HgNi₂Ge in No. 225 by GGA-PBEsol -> cell volume per atom 14 Å³/atom
Y₃LaO₆ in No. 146, R3 configuration, 50% heteroatomic pairs by MACE-MPA-0 (machine-learned potential) -> cell volume per atom 16 Å³/atom
MoCrW₂O₁₂ in No. 44 by PET-OMat-S (machine-learned potential) -> cell volume per atom 14 Å³/atom
Zn₂CdO₃ in No. 44, +1% isotropic strain within the (001) plane by GGA-PBEsol -> cell volume per atom 13 Å³/atom
AlGa₃N₂AsP in No. 8 by DFT-LDA -> cell volume per atom 15 Å³/atom
Mo₂TiSi₆ in No. 21 by GGA-PBEsol -> cell volume per atom 13 Å³/atom
Al₂LuLaO₆ in No. 51, -3.6% isotropic strain within the (010) plane by GGA-PBE -> cell volume per atom 10 Å³/atom
Al₂InYN₄ in No. 12 by r²SCAN -> cell volume per atom 11 Å³/atom